DFT results

RPBE on rescaled rev-vdW-DF2 geometries gives one carbon atom incorporated on the titanium sublattice of TiSi at 0.4 Å below the Si/Ti-terminated (210) face (axes labelled so that b < c < a, relaxed C sits off its lattice site) (remark: the same calculation in rev-vdW-DF2 missed its lab check on pure metals) a substitution energy (C taken from gaseous CH4 minus 2 H2, Ti returned to solid Ti) of 4.68 eV and a segregation energy (from the like site 5.1 Å deep, negative if this site is favored) of -1.22 eV.
BEEF-vdW on rescaled rev-vdW-DF2 geometries predicts that Sb substituted for one N atom in the top plane of the N-terminated ε-TaN(10$\bar{1}$1) surface (off-site relaxation of Sb) (remark: the same calculation in rev-vdW-DF2 missed its lab check on pure metals; metastable, as the impurity lies lower away from the site) has a substitution energy (Sb taken from gaseous SbH3 minus 3/2 H2, N returned to gaseous NH3 minus 3/2 H2) of -0.73 eV and a segregation energy (from the like site 4.8 Å deep, negative if this site is favored) of -8.98 eV.
BEEF-vdW on rescaled rev-vdW-DF2 geometries gives Ti in place of one Al atom in the top plane of the Al-terminated NiAl(100) surface (remark: the same calculation in rev-vdW-DF2 missed its lab check on pure metals; the clean slab may be magnetic) a substitution energy (Ti taken from solid Ti, Al returned to solid Al) of 0.32 eV.
RPBE on rescaled rev-vdW-DF2 geometries gives one scandium atom incorporated on the silicon sublattice of NiSi at 1.6 Å below the Ni/Si-terminated (010) face (indexed with b < a < c) (remark: the same calculation in rev-vdW-DF2 missed its lab check on pure metals) a substitution energy (Sc taken from solid Sc, Si returned to solid Si) of 0.07 eV and a segregation energy (from the like site 5.0 Å deep, negative if this site is favored) of -0.30 eV.
RPBE on rescaled rev-vdW-DF2 geometries gives Hf in place of one Mo atom 0.7 Å below the Mo(111) surface (remark: the same calculation in rev-vdW-DF2 missed its lab check on pure metals) a substitution energy (Hf taken from solid Hf, Mo returned to solid Mo) of -0.16 eV and a segregation energy (from the like site 5.2 Å deep, negative if this site is favored) of -0.09 eV.
RPBE on rescaled rev-vdW-DF2 geometries gives Mg substituting for one Si atom in the top layer of the Co/Si-terminated CoSi$_2$(110) surface (remark: the same calculation in rev-vdW-DF2 missed its lab check on pure metals) a substitution energy (Mg taken from solid Mg, Si returned to solid Si) of 0.20 eV and a segregation energy (from the like site 3.8 Å deep, negative if this site is favored) of -0.97 eV.
BEEF-vdW on rescaled rev-vdW-DF2 geometries predicts that Sc substituting for one Al atom at a depth of 4.7 Å in Al-terminated θ-CuAl$_2$(001) (remark: the same calculation in rev-vdW-DF2 missed its lab check on pure metals) has a substitution energy (Sc taken from solid Sc, Al returned to solid Al) of -0.79 eV.
BEEF-vdW on rescaled rev-vdW-DF2 geometries predicts that rhodium replacing one titanium atom 1.0 Å below the silicon-terminated (021) face of C49-TiSi$_2$ (axes labelled so that a < c < b) (remark: the same calculation in rev-vdW-DF2 missed its lab check on pure metals; the real surface would probably be partly covered by its own adatoms) has a substitution energy (Rh taken from solid Rh, Ti returned to solid Ti) of 0.30 eV and a segregation energy (from the like site 4.5 Å deep, negative if this site is favored) of -1.38 eV.
RPBE on rescaled rev-vdW-DF2 geometries predicts that P in place of one Ti atom 4.2 Å below the TiN(100) surface (remark: the same calculation in rev-vdW-DF2 missed its lab check on pure metals) has a substitution energy (P taken from gaseous PH3 minus 3/2 H2, Ti returned to solid Ti) of 5.84 eV.
BEEF-vdW on rescaled rev-vdW-DF2 geometries gives the (10$\bar{1}$1) face of ruthenium with one tantalum atom incorporated substitutionally in its first atomic layer (remark: the same calculation in rev-vdW-DF2 missed its lab check on pure metals) a substitution energy (Ta taken from solid Ta, Ru returned to solid Ru) of -0.79 eV and a segregation energy (from the like site 4.4 Å deep, negative if this site is favored) of 0.01 eV.